Calculated properties

r²SCAN+D3(BJ) gives monoclinic Be3SeS2 [C2/m] a hole mass (harmonic mean over directions) of 0.799 m_e, a shear modulus (Hill average) of 23.23 GPa, a Young's modulus (Hill average) of 58.60 GPa, an energy of mixing from BeSe and BeS in the P-3m1 structure of 3.111 meV/atom and a Poisson's ratio (Hill average) of 0.261. DFT-r2SCAN gives cubic WCaRa2O6 [Fm-3m] (remark: doubtful) a hole mass (harmonic mean over directions) of 2.408 m_e. DFT-PBEsol predicts that monoclinic TaCsAsPO8 [Cm] (remark: doubtful: two programs disagree under PBEsol) has a hole mass (harmonic mean over directions) of 4.069 m_e. HISS predicts that orthorhombic SrRbCl3 [Pnma] (remark: doubtful) has a hole mass (harmonic mean over directions) of 1.687 m_e. WC predicts that orthorhombic ordered K2LiAl0.5Ga0.5P2 [I222] (remark: doubtful) has a hole mass (harmonic mean over directions) of 1.635 m_e. rVV10 gives monoclinic ordered Sn0.8Ge0.2SSe [Cm] a hole mass (harmonic mean over directions) of 0.652 m_e. mBEEF predicts that monoclinic ordered PbS0.2Se0.6Te0.2 [Cm] (remark: doubtful) has a hole mass (harmonic mean over directions) of 0.138 m_e. optB88-vdW predicts that a 2D form of trigonal Y2CI2 [P-3m1] (2-layer) has a hole mass (harmonic mean over directions) of 0.352 m_e. DFT-PBEsol gives a sheet of Sn2GeS2Se4 a hole mass (harmonic mean over directions) of 0.393 m_e. PBEsol+D3 gives CuCd2GaTe2S2 [C2] a hole mass (harmonic mean over directions) of 0.251 m_e. DFT-PBEsol gives monoclinic ordered BeSiAs1.5P0.5 [C2] a hole mass (harmonic mean over directions) of 0.254 m_e, a shear modulus (Hill average) of 60.65 GPa, a Young's modulus (Hill average) of 147.3 GPa, a highest zone-centre vibration of the computed cell of 575.6 cm⁻¹, an energy of mixing from BeSiP2 and BeSiAs2 in the I-42d structure of 3.519 meV/atom and a Poisson's ratio (Hill average) of 0.214. mTASK gives triclinic CdAg2GeTeS3 [P1] a hole mass (harmonic mean over directions) of 0.524 m_e. rVV10 gives a 2D form of monoclinic ordered W0.6Mo0.4S1.4Se0.6 [Cm] (1-layer) (remark: doubtful) a hole mass (harmonic mean over directions) of 0.530 m_e. rVV10 predicts that a sheet of Hf3TiS5Se3 [Cm] (1 layer) has a hole mass (harmonic mean over directions) of 0.356 m_e. r²SCAN+SOC predicts that monoclinic ordered Hg0.2Zn0.8S0.4Te0.6 [Cm] has a hole mass (harmonic mean over directions) of 0.219 m_e. DFT-r2SCAN predicts that In4Al2P3As3 [R3] has a hole mass (harmonic mean over directions) of 0.209 m_e. MGGAC gives orthorhombic ordered LaP0.25As0.75 [Cmmm] (remark: doubtful: the gap is so narrow that the bands may be inverted) a hole mass (harmonic mean over directions) of 0.305 m_e. DFT-HSE06 gives monoclinic ordered CsRhSe0.5S1.5 [Cm] (remark: doubtful) a hole mass (harmonic mean over directions) of 0.963 m_e. DFT-r2SCAN predicts that tetragonal ordered AlAs0.8P0.2 [I-4] has a hole mass (harmonic mean over directions) of 0.287 m_e. DFT-PBEsol predicts that orthorhombic ordered Mg0.5Zn0.5Se0.125Te0.875 [Pmm2] has a hole mass (harmonic mean over directions) of 0.296 m_e, a shear modulus (Hill average) of 16.45 GPa, a Young's modulus (Hill average) of 43.82 GPa, a highest zone-centre vibration of the computed cell of 302.6 cm⁻¹, an energy of mixing from Mg8SeTe7 and Zn8SeTe7 in the Pmm2 structure of 19.00 meV/atom and a Poisson's ratio (Hill average) of 0.332. PBEsol+D3 predicts that Ba2InGa3O8 [R-3m] (remark: doubtful) has a hole mass (harmonic mean over directions) of 2.908 m_e. DFT-PBEsol gives trigonal AgLaS2O8 [P-3m1] (remark: doubtful) a hole mass (harmonic mean over directions) of 3.975 m_e. DFT-r2SCAN gives monoclinic AgScSr2Te4 [P2/m] a hole mass (harmonic mean over directions) of 0.405 m_e, a shear modulus (Hill average) of 20.64 GPa, a Young's modulus (Hill average) of 53.53 GPa, a Poisson's ratio (Hill average) of 0.297, a longitudinal speed of sound in a polycrystal of 3.618 km/s and a transverse speed of sound in a polycrystal of 1.944 km/s. MVS gives BeHg3S4 [P-43m] a hole mass (harmonic mean over directions) of 0.944 m_e. HSE03 gives triclinic Se3S [P1] a hole mass (harmonic mean over directions) of 0.784 m_e. DFT-r2SCAN gives monoclinic ordered CaLi4As0.5P1.5 [Pm] a hole mass (harmonic mean over directions) of 0.422 m_e and an energy of mixing from CaLi4P2 and CaLi4As2 in the R-3m structure of 1.741 meV/atom. DFT-r2SCAN predicts that Pb4SnSe5 [Immm] (remark: doubtful) has a hole mass (harmonic mean over directions) of 0.106 m_e. DFT-r2SCAN predicts that triclinic ordered MgPb3Te2.5S0.5Se [P1] has a hole mass (harmonic mean over directions) of 0.169 m_e. DFT-PBEsol gives tetragonal In2Se5 [I4/m] a hole mass (harmonic mean over directions) of 0.510 m_e, a shear modulus (Hill average) of 16.55 GPa, a Young's modulus (Hill average) of 40.25 GPa, an elastic constant C11 of 49.70 GPa and an elastic constant C12 of -0.30 GPa. LDA (VWN) predicts that a 2D form of tetragonal SiSe2 [P-4m2] (1-layer) has a hole mass (harmonic mean over directions) of 0.506 m_e. DFT-r2SCAN gives trigonal Ca2RaAs2 [P-3m1] (remark: doubtful) a hole mass (harmonic mean over directions) of 1.077 m_e. r²SCAN+D3(BJ) gives triclinic ordered Sn0.75Si0.25AsS [P1] a hole mass (harmonic mean over directions) of 1.029 m_e.